DFT results

compound  symmetry  case  theory  remark  result  measured
Ir2AuZn3  P4/mmm  -  PBEsol  -  average DOS within approximately ±0.2 eV of the Fermi level 0.297 states/eV per atom  -
Eu2O2S  No. 164  (10-11) slab, 5.9 Å film  HSE06  doubtful: it includes the strain energy of another functional's geometry  specific surface energy 1.54 J/m²  -
copper hafnium phosphide (Cu2HfP2)  No. 164  (0001) slab, 12.1 Å film  PBEsol  -  specific surface energy 0.78 J/m²  -
strontium silver gallium sulfide (SrAg2GaS4)  No. 121  (100) slab, 16.8 Å film  HISS  doubtful: the cells may differ in a second way, such as a distortion that only some of them made, so their differences needn't come from the stated change  average DOS within approximately ±0.2 eV of the Fermi level 0.313 states/eV per atom  -
Lu3Sc3Al2N  Fmm2  -  HSE06  -  formation energy per atom -0.66 eV atom⁻¹  -
rubidium silver selenide (RbAg3Se2)  No. 164  -  OFR2  -  computed maximum gap around the Fermi energy 1.770 eV; computed E_gap (HOMO-LUMO) 1.770 eV  -
strontium yttrium telluride (Sr4YTe5)  No. 87  -  MS-B86bl  -  average DOS within approximately ±0.4 eV of the Fermi level 0.325 states/eV per atom  -
hafnium tantalum niobium nitride (HfTa2Nb3N6)  No. 187  nitrogen-site oxygen (O_N) (next to 6 Nb), 1 in 24  BEEF-vdW  doubtful: it includes the strain energy of another functional's geometry  substitutional energy -0.89 eV  -
intermetallic La2Zn5Al3  No. 115  -  r2SCAN  -  a 4.338 Å; c-axis lattice parameter 10.58 Å  -
intermetallic MoCo8  No. 139  -  EAM (force field)  doubtful: it relaxed to a cell whose proportions differ from the given one's by over 8%  B_0 165 GPa  -
Hf4ZrSnN8  Amm2  -  mTASK  -  hole eff. mass (directional harmonic avg.) 0.582 m₀  -
distrontium silicate  No. 70  -  HSE06  -  a 6.410 Å; cell length b 10.22 Å; c-axis lattice parameter 12.93 Å; density ρ 4.192 g/cm^3; average nearest-neighbor distance ⟨d_NN⟩ 1.881 Å; minimum interatomic distance 1.643 Å  Sr2SiO4 (orthorhombic, Pnma): density 4.5 g/cm³ (298 K)
Ta3Si5C8  No. 6  silicon-site antimony (Sb_Si) (site 4 of 5), 1 in 10  r2SCAN+SOC  -  average DOS within approximately ±0.4 eV of the Fermi level 0.279 states/eV per atom  -
Fr2NbSeBr5  No. 107  (100) slab, 15.1 Å film  PBEsol  -  computed lowest direct bandgap 1.319 eV  -
zirconium indium carbide (Zr2InC)  No. 166  neutral interstitial boron atom (B_i), 52-atom cell  mTASK  -  average DOS within approximately ±0.4 eV of the Fermi level 0.268 states/eV per atom  -
manganese aluminum silicide (MnAlSi)  No. 107  -  PBEsol  -  computed band gap 0.46 eV  -
intermetallic Ru4FeIr4  No. 139  -  PBEsol+DMFT  -  largest local d moment surviving at long times in the paramagnet 0.999 μB; maximum instantaneous local moment of a d shell 2.094 μB; mass enhancement factor 1.429  -
In6P2AsSb3  No. 6  antimony-site tellurium (Te_Sb) (site 3 of 3), 1 in 6  SevenNet-l3i5 (machine-learned potential)  -  substitutional energy -0.29 eV  -
Zr5Ti2N7  I4/mmm  -  PBEsol  -  B_0 270 GPa  -
GaAlS2Se  No. 8  -  WC  -  computed band gap 1.81 eV  -
niobium indium gallium carbide (Nb4InGaC2)  No. 187  neutral vacancy on the indium sublattice (V_In), 32-atom cell  r2SCAN  -  mean radial displacement of the defect's first coordination shell (positive outward) -0.011 Å; greatest distance moved by any host atom 0.085 Å  -
intermetallic TaWMo4Al2  No. 166  -  MS-PBEl  -  average DOS within approximately ±0.4 eV of the Fermi level 0.941 states/eV per atom  -
intermetallic IrCu2Al9  No. 123  neutral vacancy on the aluminum sublattice (V_Al) (site 1 of 4), 48-atom cell  r2SCAN  -  mean radial displacement of the defect's first coordination shell (positive outward) -0.056 Å; greatest distance moved by any host atom 0.270 Å  -
cesium uranium gold selenide (CsUAuSe3)  No. 63  (110) slab, 4.0 Å film  LDA  doubtful: the gap is so narrow that the bands may be crossed or inverted  computed band gap 0.06 eV  -